DFT results

Cl2Li5PS4 [#38] was studied in PET-MAD-S 1.6 (machine-learned potential), where its E_form equals -1.43 eV atom⁻¹.
MgO6Zn5 [#156] was studied in DFT-PBEsol, where its calculated direct gap E_g,dir equals 0.933 eV.
Pd6Ge2Si [P-6] (-2.4% biaxial strain in the (0001) plane) was studied in DFT-r2SCAN, where its mean atomic volume equals 14.7 Å3/atom.
CdCrMnO4 [#15] (+1.8% shear strain between [100] and [010]) was studied in PET-OMat-S (machine-learned potential), where its elastic strain energy equals 0.960 meV per atom and its shearing stress (τ) equals 1.378 GPa.
AuNi [#187] was studied in DFT-PBE, where its calculated VBM–CBM gap equals 0.00 eV.
Within DFT-PBE, CHf8Mo4N3 [#164] (remark: doubtful: it includes the strain energy of another functional's geometry) is found to have an E_form of -0.62 eV atom⁻¹.
ordered W0.25Mo0.75N [#187] was studied in DFT (LDA), where its mean atomic volume equals 9.8 Å3/atom.
Within DFT-PBEsol, a 2D slab of Se4SnZr (-2.4% biaxial strain in its plane) (remark: without LO-TO splitting) is found to have a top zone-centre optical mode of 252 cm-1.